DFT results

Within DFT-r2SCAN, Ru₂ScSi₂ (space group I4/mmm) is found to have a magnetic moment of 0.00 μ_B/atom.
Within DFT-r2SCAN, CaMnSe2 (space group R-3m) is found to have a magnetic moment of 0.00 μ_B/atom.